Formula  Symmetry  System  Method  Density of states within about 0.4 eV of the Fermi level [states/eV per atom]
Ga5Ta4Hf6Ge  #5  middle pair  N12  0.479